DFT results

At the DFT-r2SCAN level, monoclinic SrTi3O7 (P21/m, no. 11) shows a formation energy of -3.33 eV/atom.
According to DFT-HSE06, rhombohedral Li3Co3TaO7 (R3, no. 146) has a formation energy of -2.08 eV/atom.
According to HSE06+D3, orthorhombic Y2Se3 (diyttrium triselenide) (Fddd, no. 70) has a formation energy of -2.19 eV/atom.
According to DFT-HSE06, Y5TaWO12 (C2) has a formation energy of -3.35 eV/atom.
According to r2SCAN+rVV10, orthorhombic V2WO8 (Cmcm, no. 63) has a formation energy of -2.31 eV/atom.
According to DFT-r2SCAN, CsHf5Zr2N8 (R-3m) has a formation energy of -1.74 eV/atom.
At the r2SCAN+U level, triclinic Mn35Sb2O40 (P-1, no. 2) shows a formation energy of -1.91 eV/atom.
At the DFT-r2SCAN level, orthorhombic Zr3GaBiN2 (Imm2, no. 44) shows a formation energy of -1.16 eV/atom.